When AgNi2IO6 [R3] is calculated with PET-OMat-S (machine-learned potential) (remark: not the ground state), the elastic constant C44 is 24.95 GPa, the Poisson's ratio (Hill average) is 0.359, the longitudinal speed of sound in a polycrystal is 5.209 km/s, the transverse speed of sound in a polycrystal is 2.442 km/s and the elastic Debye temperature is 357.9 K. When BeZn₄S₃Se₂ [R3m, rhombohedral] is calculated with r2SCAN meta-GGA, the hole mass (harmonic mean over directions) is 0.416 m_e. When CaCdPH [P6₃mc, hexagonal] (under biaxial strain of +2% in the (0001) plane, other dimensions fixed) is calculated with DFT-LDA, the hole mass (harmonic mean over directions) is 0.632 m_e. When Ru₂V₂CN₃ [Cmmm, orthorhombic] is calculated with DFT (PBEsol), the density of states within about 0.2 eV of the Fermi level is 0.847 states/eV per atom.